With r²SCAN+rVV10 with HSE06 band edges, we obtain for P2_12_12_1 BaGeO3(001) deposited on I4/mmm Bi2O2Te(112) a valence offset (film less substrate) of -3.46 eV.